DFT results

ScCo (Pm-3m), (110) surface, 10.9 Å film; LDA (remark: doubtful); work function: 4.2 eV